Simulation summary

Crystal, Space group, Theory, Remark, Heat of formation [eV per atom]
Zr3NbIn2C2, P3m1, r2SCAN meta-GGA, -, -0.78
Ga2Al2Te5Se, P1, HSE06 hybrid DFT, -, -0.55
In4NAs2Sb, P-4m2, r2SCAN+D3(BJ), doubtful: it includes the strain energy of another functional's geometry, -0.10
Nb5Pd, Cmmm, WC, doubtful: it includes the strain energy of another functional's geometry, -0.10
ZrPdAuIn, F-43m, HSE06 hybrid DFT, doubtful: it includes the strain energy of another functional's geometry, -0.72
Zr3NbCN3, Amm2, PET-OMat-S (machine-learned potential), -, -1.43
CaInAsS, R3m, PET-MAD-S 1.6 (machine-learned potential), -, -1.17
Na2InAlTe4, I-4, GGA-PBEsol, -, -0.57
PdSi2, I4/mmm, DFT-LDA, doubtful: it includes the strain energy of another functional's geometry, -0.03
Sr2CaMgCu4As4, C2/m, GGA-PBEsol, -, -0.69
Ag2CuNTe4, P-42c, r2SCAN meta-GGA, -, 0.32
Ni2AgSb, P4/mmm, GGA-PBEsol, -, 0.03
Lu2ZnNi2, Immm, MACE-MPA-0 (machine-learned potential), -, -0.52
CsMgZn3As3, Pmm2, PBEsol+D3, -, -0.38
SnVPt2Se8, P2/m, HSE06 hybrid DFT, doubtful: it includes the strain energy of another functional's geometry, -0.53
Mo2RhCo, P4/mmm, vdW-DF-cx, -, -0.09